DFT results

Task: estimate the r2SCAN ΔSCF result for Au at the In position (AuIn) in indium phosphide InP (charge -2, atom: P with 1 Au at 2.42 Å and 3 In at 2.52 Å, 2.4 Å from the defect) (remark: such values missed their lab check, which had only other elements; one k-point can split like atoms by about 0.3 eV).
Answer: P 2p core-level shift relative to the perfect crystal -0.65 eV, P 2p initial-state CLS vs. defect-free bulk -0.62 eV and ΔE_B(P 2p) due to final-state effects (vs. the pristine host) -0.03 eV